Calculations on Fe2Pd12ZnHg [I4/mmm] (magnetic moments reversed on every other (101) plane) with SOGGA11 (remark: doubtful: it includes the strain energy of another functional's geometry) yield an E − E_FM (reference started ferromagnetic) of 132.9 meV per Fe atom.
Calculations on ZrTa2Fe3 [P4/mmm] (magnetic moments reversed on every other (110) plane) with TM (remark: doubtful: it includes the strain energy of another functional's geometry) yield an E − E_FM (reference started ferromagnetic) of 37.02 meV per Fe atom.
With PBEsol+SOC, we obtain for Fe2InSi [P4/mmm] (NSP calculation) an E − E_FM (reference started ferromagnetic) of 16.85 meV per Fe atom.
With MS-B86bl, we obtain for CaFe2BiO6 [R3] (NSP calculation) (remark: doubtful: it includes the strain energy of another functional's geometry) an E − E_FM (reference started ferromagnetic) of 545.2 meV per Fe atom.
Calculations on Y3Fe2B2N3 [I4/mmm] (NSP calculation) with optB86b-vdW (remark: doubtful: it includes the strain energy of another functional's geometry) yield an E − E_FM (reference started ferromagnetic) of 118.6 meV per Fe atom.
With HSE06, we obtain for FeZn6 [Fm-3m] (NSP calculation) (remark: doubtful: it includes the strain energy of another functional's geometry) an E − E_FM (reference started ferromagnetic) of 1173 meV per Fe atom.
With optB86b-vdW, we obtain for FePd3Pt5 [Imm2] (NSP calculation) (remark: doubtful: it includes the strain energy of another functional's geometry) an E − E_FM (reference started ferromagnetic) of 1311 meV per Fe atom.
Calculations on LaFe3Ge2 [P63/mmc] (NSP calculation) with LDA (remark: doubtful: it includes the strain energy of another functional's geometry) yield an E − E_FM (reference started ferromagnetic) of 64.01 meV per Fe atom.
With rev-vdW-DF2, we obtain for FePtF6 [P-31c] (NSP calculation) (remark: doubtful: it includes the strain energy of another functional's geometry) an E − E_FM (reference started ferromagnetic) of 889.6 meV per Fe atom.
With r2SCAN, we obtain for Fe2Ga2O5 [P-3m1] (magnetic moments reversed on every other (11-20) plane) (remark: doubtful: it includes the strain energy of another functional's geometry) an E − E_FM (reference started ferromagnetic) of 95.46 meV per Fe atom.
With LDA, we obtain for FePt5 [Cmmm] (no spin) (remark: doubtful: it includes the strain energy of another functional's geometry) an E − E_FM (reference started ferromagnetic) of 925.9 meV per Fe atom.
Calculations on Fe2Pt5Zn [I4/mmm] (spins alternating (100) planes) with HSE12 (remark: doubtful: it includes the strain energy of another functional's geometry) yield an E − E_FM (reference started ferromagnetic) of 48.89 meV per Fe atom.
With LAK, we obtain for Fe3Pd5 [Cmmm] (magnetic moments reversed on every other (100) plane) (remark: doubtful: it includes the strain energy of another functional's geometry) an E − E_FM (reference started ferromagnetic) of 64.04 meV per Fe atom.
With LDA (VWN), we obtain for Fe3Al [I4/mmm] (no spin) (remark: doubtful: it includes the strain energy of another functional's geometry) an E − E_FM (reference started ferromagnetic) of 144.8 meV per Fe atom.
Calculations on Sc2FeZn4Ge2 [I4/mmm] (magnetic moments reversed on every other (110) plane) with PBEsol (remark: doubtful) yield an E − E_FM (reference started ferromagnetic) of 155.2 meV per Fe atom.
Calculations on Zr4FeN2 [Cmcm] (NSP calculation) with HSE06 (remark: doubtful: it includes the strain energy of another functional's geometry) yield an E − E_FM (reference started ferromagnetic) of 435.2 meV per Fe atom.
Calculations on Fe2ZnAl [I4/mmm] (no spin) with HSE06 (remark: doubtful: it includes the strain energy of another functional's geometry) yield an E − E_FM (reference started ferromagnetic) of 1762 meV per Fe atom.
With LDA, we obtain for Y2FeC2 [C2/m] (no spin) (remark: doubtful: it includes the strain energy of another functional's geometry) an E − E_FM (reference started ferromagnetic) of 14.12 meV per Fe atom.
With vdW-DF, we obtain for Fe3N2 [I4/mmm] (NSP calculation) (remark: doubtful: it includes the strain energy of another functional's geometry) an E − E_FM (reference started ferromagnetic) of 375.9 meV per Fe atom.
With vdW-DF-C09, we obtain for Fe6GaAl5 [Cmmm] (NSP calculation) (remark: doubtful: it includes the strain energy of another functional's geometry) an E − E_FM (reference started ferromagnetic) of 29.75 meV per Fe atom.
Calculations on Sr2Fe2OSe2F2 [I4/mmm] (no spin) with LDA (remark: doubtful: it includes the strain energy of another functional's geometry) yield an E − E_FM (reference started ferromagnetic) of 437.6 meV per Fe atom.
Calculations on FeNbF6 [Fm-3m] (magnetic moments reversed on every other (111) plane) with vdW-DF2 (remark: doubtful: it includes the strain energy of another functional's geometry) yield an E − E_FM (reference started ferromagnetic) of 127.8 meV per Fe atom.
With MS-B86bl, we obtain for BaLaFe2O5 [P4/mmm] (magnetic moments reversed on every other (001) plane) (remark: doubtful: it includes the strain energy of another functional's geometry) an E − E_FM (reference started ferromagnetic) of 1.36 meV per Fe atom.
With LDA, we obtain for Zr5PtFe4 [P4/mmm] (NSP calculation) (remark: doubtful: it includes the strain energy of another functional's geometry) an E − E_FM (reference started ferromagnetic) of -19.61 meV per Fe atom.